When FeMnO₆Y₂ [P2₁/c] is calculated with hybrid DFT (HSE06), the computed band gap is 2.27 eV.